According to LDA on r2SCAN+rVV10 geometries, a wurtzite AlN (10-10) slab model (space group P63mc, 6 cation layers, no substrate) (1 Ga_Al in a bare 3×2 cell of 92 Å², dopants in the first subsurface cation layer) (remark: not checked against measurements) has a solution energy (taking up wurtzite GaN and giving off wurtzite AlN) of -0.002 eV per Ga and a change on doping in the vacuum-level step (face near the dopants minus far face) of 0.00 eV.
At the one-shot HSE06 on r2SCAN+rVV10 orbitals and geometries level, a freestanding (101)-oriented tetragonal ZrO2 (P42/nmc) thin film with a thickness of 6 cation layers (indexed with a = 3.6 Å, b = 3.6 Å, c = 5.2 Å, no adsorbates, Ga-doped in the second cation layer, 2 Ga on Zr sites and 1 O vacancy per 45 Å² cell) (remark: not checked against measurements) shows a solution energy (taking up β-Ga2O3 and giving off monoclinic ZrO2) of 0.513 eV per Ga.